tetragonal MoRh$_{4}$Zr$_{5}$ (P4/mmm, #123), (110) surface plane, film thickness 7.0 Å / DFT (PBEsol) / calculated energy band gap 0.00 eV
La5TlSe4 (I4/m) / SOGGA / mean atomic volume 28.2 Å³ per atom
tetragonal ordered W$_{0.5}$Mo$_{0.5}$Ge$_{0.5}$Si$_{1.5}$ (P4mm, #99) / DFT (LDA) / density of states within about 0.4 eV of the Fermi energy 0.161 states/eV per atom
orthorhombic caesium tribromide (Pnma, #62), (001) surface plane, film thickness 14.3 Å / WC (remark: doubtful: it includes the strain energy of another functional's geometry) / surface energy σ 0.08 J m-2
cubic CuMgPd$_{2}$ (Fm$\bar{3}$m, #225) / EAM (force field) / lowest optical phonon frequency at Γ (imaginary shown as negative) 131.4 cm^-1
monoclinic La$_{4}$O$_{10}$PbSn (P2/m, #10) / DFT (PBEsol) / bulk modulus B 152 GPa
Ti3VMn4 (P4/mmm), neutral V-on-Mn antisite (8-fold site), 32-atom cell, from the pure elements / PET-OMat-S (machine-learned potential) / formation enthalpy 1.06 eV
Cu2HgSnS4 (I-42m), Ti substituting for Sn, 1 in 4 / r²SCAN+SOC / substitutional energy -2.66 eV
Ca3Pt2Ni7 (R-3m), neutral Ni vacancy (7-fold site), 36-atom cell, from the pure elements / DFT (PBEsol) / formation enthalpy 1.34 eV
rhombohedral CF$_{2}$Sc$_{2}$ (R$\bar{3}$m, #166), freestanding sheet, 3-layer slab / r²SCAN+D3(BJ) / calculated lowest direct band-gap energy E$_{dir}$ 1.702 eV
tetragonal MoNb$_{7}$ (I4/mmm, #139), (100) surface plane, film thickness 4.6 Å / hybrid DFT (HSE06) / density of states within about 0.2 eV of the Fermi energy 0.951 states/eV per atom
tetragonal GeNi$_{3}$Rh$_{4}$ (I4/mmm, #139), (100) surface plane, film thickness 5.7 Å / HSE03 / net magnetic moment μ 0.81 μB/atom